DFT results

When an extra Re atom in amorphous W4N (relaxed from the largest voids, mean over sites) is calculated with PBEsol on r2SCAN geometries (remark: not checked against measurements; a learned potential made the glass), the solution energy relative to bulk Re is 1.16 eV. When molybdenum interstitial in amorphous As2Se3 (q = +1, average of the lowest-energy sites of the cells) is calculated with r2SCAN (remark: this method missed its lab check; a learned potential made the glass; the guest binds to a flaw of the glass in some cells), the d_NN of Mo is 2.34 Å. We ran r2SCAN on a nitrogen dangling bond with two Si neighbours and one Ga neighbour plus an added F atom, near the interface of Si3N4 grown on the polar faces of GaN (Ga-face (0001) GaN/a-Si3N4 interface 1, 1.4 Å into the Si3N4) (remark: one site in one model; the site was built around H, so may be tight; a lower structure may be missing; not checked against measurements) and found that its F removal energy referenced to the free atom at E_F = (E_c + E_v)/2 of GaN (positive if bound) is 1.28 eV and its energy released on binding a free F atom with the Fermi level at the bottom of the GaN conduction band is 0.09 eV. When the aqueous cleavage of the Si-Ge bond of SiF3-Ge(GeH3)3 (a cluster model of SiGe) by F⁻ (3 further explicit waters, etchant at 1 mol/L, associative path) is calculated with LC-ωPBE-D3(BJ)/SMD//B3LYP-D4 (remark: this method missed its lab check; no saddle was found, so a constrained structure stands in for it), the ΔG of TS1 for Si-F bond formation at 25 °C with respect to the separate reactants is 35.4 kJ/mol. When a complex of an iron-for-gallium substitution and a gallium-site vacancy (Fe_Ga–V_Ga) in GaN (net magnetization 5 μB (q = -1), 6 μB (q = -2)) is calculated with HSE06 + one-dimensional multiphonon theory (remark: may be a broken-symmetry spin state; the spin is unsure; from an extrapolated curve; other routes probably dominate; such values missed their lab check badly, and real capture can be far faster), the direct MPE hole capture cross section at 300 K (initial charge -2) is 7.9e-21 cm², the direct MPE hole capture cross section at 150 K (initial charge -2) is 3.7e-21 cm², the direct MPE hole capture cross section at 450 K (initial charge -2) is 3.4e-20 cm², the direct multiphonon hole capture coefficient at 300 K for the defect in charge state -2 is 7.9e-14 cm³/s and the E_a(σ_p) near 300 K, q = -2 before capture is 0.07 eV. We ran HSE06 on a complex of an arsenic-for-tellurium substitution and a chlorine-for-tellurium substitution (As_Te–Cl_Te) in CdTe (most stable geometry for each charge state) (remark: not checked against measurements) and found that its formation energy change ΔE_form of the defect in charge state 0 for a -1.5% hydrostatic change in cell volume is -52 meV, its formation energy change ΔE_form of the defect in charge state 0 for a +1.5% hydrostatic change in cell volume is 43 meV, its change in defect formation energy at -2% biaxial strain in the (001) plane, most favorable orientation, charge state 0 is -56 meV, its change in defect formation energy at +2% biaxial strain in the (001) plane, most favorable orientation, charge state 0 is 30 meV, its formation enthalpy change of the defect in charge state 0 with uniaxial loading along [110] to -1% strain, preferred orientation is -21 meV and its formation enthalpy change of the defect in charge state 0 with uniaxial loading along [110] to +1% strain, preferred orientation is -2 meV. We ran harmonic transition-state theory on optB88-vdW//rev-vdW-DF2 on the reaction AlH(hfac)* → Al(hfac)* + H* on Al/Cu-terminated η2-CuAl(001) (axes b < c < a) (hfac: hexafluoroacetylacetonate) (remark: the same calculation in rev-vdW-DF2 missed its lab check on barriers) and found that its log10 k_fwd (s⁻¹) at 200 °C is 0.5, its log10 k_fwd (s⁻¹) at 300 °C is 2.8, its log10 k_fwd (s⁻¹) at 400 °C is 4.4 and its base-10 logarithm of the per-site reverse rate constant in s⁻¹ at 300 °C and unit coverages is 7.0. When Al(N(CH3)2)2(EtCp) adsorbed on Al-terminated Ni2Al3(10-11) is calculated with detailed balance with unit sticking on rev-vdW-DF2 (remark: this method missed its lab check on binding energies; an adsorbate's ring lies on the surface, and has nearly left its metal), the common logarithm of the desorption rate coefficient k_des in s⁻¹ at 200 °C is -13.9, the common logarithm of the desorption rate coefficient k_des in s⁻¹ at 300 °C is -7.6 and the common logarithm of the desorption rate coefficient k_des in s⁻¹ at 400 °C is -3.2.